Compound & Symmetry & System & Functional & Work function [eV] \\
\hline
Ru$_2$GdP$_2$(001) surface & I4/mmm & terminated by P over 2 Ru & r2SCAN & 4.95 \\